Calculated properties

W₂Se₃Te [P1] / HSE06+D3(BJ) / theoretical largest energy gap near the Fermi level: 1.369 eV / theoretical HOMO-LUMO gap: 1.369 eV